## reaction Co(Me-amd)2(g) + 7 CH3CH(CH3)OH(g) → Co(s) + 7 CH3C(CH3)O(g) + 2 N2(g) + 8 CH4(g), Me-amd: N,N'-dimethylacetamidinate
r²SCAN+rVV10//rev-vdW-DF2 results
remark: this method missed its lab check, putting depositions too far uphill
E_elec(products) − E_elec(reactants): -1.86 eV
ΔG at 200 °C with each gas at 1 bar: -9.34 eV
ΔG at 300 °C with each gas at 1 bar: -10.68 eV
ΔG at 400 °C with each gas at 1 bar: -12.00 eV

## reaction Ni(CH2CHCH2)Cp(g) + 77/10 O2(g) → Ni(s) + 37/5 CO2(g) + 3/5 CO(g) + 5 H2(g)
r²SCAN+rVV10//rev-vdW-DF2 results
remark: this method missed its lab check, putting depositions too far uphill
E_elec(products) − E_elec(reactants): -30.12 eV
ΔG at 200 °C with each gas at 1 bar: -32.96 eV
ΔG at 300 °C with each gas at 1 bar: -33.42 eV
ΔG at 400 °C with each gas at 1 bar: -33.90 eV